{"compound": "Ni3BeZn2", "space_group": "P4/mmm", "method": "DFT (r2SCAN)", "shear modulus [GPa]": 88, "Young's modulus [GPa]": 226}
{"compound": "Tm10AsS11", "space_group": "C2/m, no. 12", "method": "DFT (r2SCAN)", "shear modulus [GPa]": 46, "Young's modulus [GPa]": 116}
{"compound": "Mg5ZrAg4In2", "space_group": "P4/mmm, no. 123", "method": "DFT (r2SCAN)", "shear modulus [GPa]": 33, "Young's modulus [GPa]": 85}
{"compound": "CuAlO2 (copper aluminum oxide)", "space_group": "Pna21, no. 33", "method": "r²SCAN+U", "shear modulus [GPa]": 34, "Young's modulus [GPa]": 95}